Q: What does PBEsol give for AgCu9 (P4/mmm)?
A: The atomic volume is 11.9 Å³/atom.

Q: What does HSE06 give for substitutional Cl on the N site in SiC2N4 (#224) (site fraction 1/16)?
A: The computed maximum bandgap in the neighbourhood of the Fermi energy is 5.051 eV and the computed ε(lowest unoccupied) − ε(highest occupied) is 5.051 eV.

Task: estimate the WC result for a neutral missing As atom in a sheet of Te2As2Se (periodic cell with 60 atoms).
Answer: computed ε(lowest unoccupied) − ε(highest occupied) 0.000 eV

Q: What does vdW-DF2 give for a neutral missing Al atom (8-fold site) in Y2Pt4NiAl3 (#115) (periodic cell with 30 atoms)?
A: The D(E) averaged from about 0.4 eV below to about 0.4 eV above EF is 0.555 states/eV per atom.

Q: What does r²SCAN give for GaAl2PAs2(100) surface (#71) (5.4-Å-thick slab)?
A: The D(E) averaged from about 0.2 eV below to about 0.2 eV above EF is 0.409 states/eV per atom.

Task: estimate the HSE06 result for a neutral Se-on-S antisite (site 2 of 3) in Pb4S3Se (P2/m) (32-atom cell, from the pure elements) (remark: doubtful: it includes the strain energy of another functional's geometry).
Answer: ΔEf -0.10 eV

Task: estimate the r²SCAN result for Co21NiPt2 (Immm).
Answer: computed E_gap 0.00 eV

Q: What does LDA give for TaPtTe5 (#11)?
A: The D(E) averaged from about 0.4 eV below to about 0.4 eV above EF is 0.286 states/eV per atom.

Q: What does r²SCAN give for Nb4BSi (#124)?
A: The atomic volume is 15.0 Å³/atom.

Q: What does r²SCAN give for Ge3Si(010) surface (#11) (film thickness: 11.8 Å, termination: H)?
A: The electron affinity (EA) is 3.33 eV.

Task: estimate the MEAM (force field) result for Co2Al (Cmmm) (remark: doubtful: it relaxed to a cell whose proportions differ from the given one's by over 8%).
Answer: atomic volume 11.9 Å³/atom

Task: estimate the HSE06 result for Rb4KI5(110) surface (#139) (14.5-Å-thick slab).
Answer: computed Eg^dir 4.820 eV

Task: estimate the HSE06 result for Nb substituting for In (site 2 of 2) in Ti2In5 (P4/mbm) (10% Nb).
Answer: D(E) averaged from about 0.4 eV below to about 0.4 eV above EF 0.568 states/eV per atom

Task: estimate the HSE06 result for AuRhGeSeS3 (#12).
Answer: E_mix (ref. AuRhGeS4 and AuRhGeSe4, both Imma) 9.669 meV atom⁻¹

Task: estimate the r²SCAN result for Sr2CaAu (#62).
Answer: atomic volume 38.5 Å³/atom

Q: What does r2SCAN+SOC give for PtAu3(110) surface (#47) (11.6-Å-thick slab)?
A: The surface energy per unit area is 1.10 J/m^2.

Task: estimate the vdW-DF2 result for Mn2Co3Ge (#65) (remark: doubtful: it includes the strain energy of another functional's geometry).
Answer: formation energy 0.03 eV atom⁻¹

Task: estimate the PBEsol result for the (10-10) surface of TaV2 (P63/mmc) (4.4 Å film).
Answer: D(E) averaged from about 0.2 eV below to about 0.2 eV above EF 1.618 states/eV per atom

Task: estimate the r2SCAN+D3(BJ) result for a neutral native P interstitial in In3N2P (#9) (36-atom simulation cell, with respect to the elemental phases).
Answer: ΔEf 2.90 eV

Q: What does TM give for substitutional Sn on the Sb site (site 1 of 2) in In5AlP4Sb2 (#156) (site fraction 1/6) (remark: doubtful: it includes the strain energy of another functional's geometry)?
A: The ΔE_sub is 0.38 eV.

Q: What does HSE06 give for the (11-20) surface of NbCrGaC (P63mc) (4.5 Å film)?
A: The work function φ is 3.76 eV.

Task: estimate the r2SCAN+SOC result for MoPd6Zn (#123).
Answer: D(E) averaged from about 0.4 eV below to about 0.4 eV above EF 0.571 states/eV per atom

Task: estimate the r²SCAN result for Ir2Pd2CoNi3Si4 (#42).
Answer: mass per unit volume 10.60 g/cc, mean NN distance 2.303 Å, length of lattice vector a 6.971 Å, length of lattice vector b 7.021 Å, c-axis lattice parameter 12.09 Å and mean Ni–neighbor distance (8 nearest neighbors) 2.393 Å

Task: estimate the LDA result for Ti2W3 (#166).
Answer: computed E_gap 0.00 eV